DFT results

crystal & case & functional & remark & energy barrier of the reverse surface reaction, from adsorbed products [eV] \\
\hline
OH-terminated α-cristobalite SiO2(101), 4.9 single SiOH/nm² & reaction O-H* + SiMe3Cl + NH3 → O-SiMe3* + NH3·HCl (first ligand exchange), in-plane supercell area 1.63 nm² & RPBE//r2SCAN+rVV10 & r2SCAN+rVV10 missed its lab check on barriers; a higher saddle may lie on the way; the saddle covers only a later part of the step; the saddle covers only part of the step & 1.28 \\